Calculated properties

ordered Sn₀.₅Ge₀.₅Te [C2], Te_Ge× (site 1 of 3), 36 atoms per supercell; DFT (r2SCAN); calculated energy separation between the highest filled and lowest empty states 0.000 eV